Calculations on the gas-phase reaction Al(N(CH3)2)2(hfac) → Al(N(CH3)2)2 + hfac (hfac: hexafluoroacetylacetonate) with r2SCAN-D4//PBE0-D3(BJ) (remark: not checked against measurements) yield a ΔH<sub>rxn</sub> at 298 K of 559.3 kJ mol⁻¹.